At the HSE06 hybrid DFT level, Ba2NiN2 in Fmmm shows a heat of formation of -0.53 eV atom⁻¹.

At the HSE06 hybrid DFT level, hexagonal KClF<sub>2</sub> in P6<sub>3</sub>/mmc shows a heat of formation of -1.71 eV atom⁻¹.

According to HSE06 hybrid DFT, Ag2MgSiTe4 in I-42m has a heat of formation of -0.38 eV atom⁻¹.

According to HSE06 hybrid DFT, orthorhombic AlGaNP in P222<sub>1</sub> (remark: doubtful: it includes the strain energy of another functional's geometry) has a heat of formation of -0.54 eV atom⁻¹.

According to HSE06 hybrid DFT, Ba2ReH7 in Cm has a heat of formation of -0.50 eV atom⁻¹.

According to DFT-LDA, tetragonal Sn<sub>2</sub>CaS<sub>3</sub> in I4/mmm has a heat of formation of -1.12 eV atom⁻¹.

At the rVV10 level, monoclinic Bi<sub>3</sub>Mg<sub>2</sub>As in C2 shows a heat of formation of -0.10 eV atom⁻¹.

According to r2SCAN meta-GGA, tetragonal Ti<sub>2</sub>SiC in P4/mmm has a heat of formation of -0.31 eV atom⁻¹.

According to optB88-vdW, tetragonal NbHf<sub>3</sub>N<sub>4</sub> in I4/mmm (remark: doubtful: it includes the strain energy of another functional's geometry) has a heat of formation of -1.88 eV atom⁻¹.

According to RPA@r2SCAN, L10 PtV has a heat of formation of -0.61 eV atom⁻¹.

At the DFT-LDA level, V2TiMoSi4 in Pm (remark: doubtful: it includes the strain energy of another functional's geometry) shows a heat of formation of -0.50 eV atom⁻¹.

According to DFT (PBEsol), hexagonal Sr<sub>3</sub>As<sub>2</sub>P in P-62m has a heat of formation of -1.09 eV atom⁻¹.

According to HSE06 hybrid DFT, HfMo3Zr2C2N4 in Amm2 has a heat of formation of -0.70 eV atom⁻¹.

At the HSE06 hybrid DFT level, monoclinic TiZr<sub>3</sub>Ta<sub>4</sub>Si<sub>4</sub> in C2/m shows a heat of formation of -0.44 eV atom⁻¹.

According to PET-MAD-S 1.6 (machine-learned potential), orthorhombic InCu<sub>2</sub>Ca<sub>2</sub> in Immm has a heat of formation of -0.29 eV atom⁻¹.

At the r2SCAN meta-GGA level, orthorhombic TlLiCl<sub>2</sub> in Cmcm shows a heat of formation of -1.62 eV atom⁻¹.

According to PET-OMAD-S (machine-learned potential), orthorhombic NbTaAsSb in Pmm2 has a heat of formation of -0.37 eV atom⁻¹.

According to SCAN, tetragonal TaVSi in P4/nmm has a heat of formation of -0.20 eV atom⁻¹.

According to HSE06 hybrid DFT, hexagonal PdKCsSi<sub>2</sub> in P-6m2 has a heat of formation of -0.07 eV atom⁻¹.

According to r2SCAN meta-GGA, tetragonal Al<sub>2</sub>Ru<sub>4</sub>WTi in P4/mmm has a heat of formation of -0.74 eV atom⁻¹.

According to SG4, hexagonal InIrNb in P-62m has a heat of formation of -0.30 eV atom⁻¹.

According to DFT (PBEsol), half-Heusler SnPdZr has a heat of formation of -0.84 eV atom⁻¹.

At the DFT (PBEsol) level, TaMnFeSn in F-43m shows a heat of formation of -0.17 eV atom⁻¹.

At the HSE06 hybrid DFT level, tetragonal CoRbSe<sub>2</sub> in I-4m2 shows a heat of formation of -0.35 eV atom⁻¹.